We ran r2SCAN meta-GGA on Mg8Zn2Ga [C2/m, monoclinic] and found that its DOS(EF) is 0.32 per eV per atom.